Computed values

O3SbTi (R3m) / DFT-LDA / total magnetic moment per atom 0.20 Bohr magnetons per atom
(1 1 0)-oriented CsH6KMn surface (F-43m), 9.0 Å film / GGA-PBEsol / total magnetic moment per atom 0.33 Bohr magnetons per atom